First-principles data

Crystal	Symmetry	Theory	Result
HfTcSn	I4/mmm	DFT-r2SCAN	mean Hf Bader volume 15.7 Å³; mean Tc Bader volume 18.8 Å³; mean Sn Bader volume 27.2 Å³
Sc3Se3S	I4132	DFT-r2SCAN	electric field gradient Vzz at Sc -2.95 ×10²¹ V/m²; EFG asymmetry (Sc) 0.09; absolute value of eQV_zz/h at the scandium nucleus 15.7 MHz; highest pure quadrupole resonance frequency of scandium 3.36 MHz; electric field gradient Vzz at Se 3.11 ×10²¹ V/m²; EFG asymmetry (Se) 0.57
PdO2	P63mc	r²SCAN+rVV10	basal-plane hole effective mass 3.4 m_0; hole effective mass along [001] 8.7 m_0
HfNb3Zn8	P3m1	DFT-r2SCAN	intraband plasma frequency 1.98 eV; square root of the mean-square Fermi velocity 2.14 ×10⁵ m/s; interconnect figure of merit ρλ 29.5 ×10⁻¹⁶ Ω m²; minimum plasma energy ħω_p 1.69 eV; ωp,max 2.11 eV; electrical resistivity times electron mean free path (ρ·λ) for transport along the best axis 27.1 ×10⁻¹⁶ Ω m²
CePtAl5	P4/mmm	DFT-r2SCAN	intraband plasma frequency 3.39 eV; square root of the mean-square Fermi velocity 4.37 ×10⁵ m/s; interconnect figure of merit ρλ 21.7 ×10⁻¹⁶ Ω m²; minimum plasma energy ħω_p 1.28 eV; ωp,max 4.05 eV; electrical resistivity times electron mean free path (ρ·λ) for transport along the best axis 15.8 ×10⁻¹⁶ Ω m²
Mg6ZnCoO8	P4/mmm	r²SCAN+U	absolute value of eQV_zz/h at the cobalt nucleus 110 MHz; highest pure quadrupole resonance frequency of cobalt 23.5 MHz
GdOCl	P4/nmm	DFT-r2SCAN	largest on-site spin moment (sphere-integrated) 6.86 μB
Pt7InAs2	I4/mmm	DFT-r2SCAN	mean Pt Bader volume 18.2 Å³; mean In Bader volume 12.7 Å³; mean As Bader volume 13.1 Å³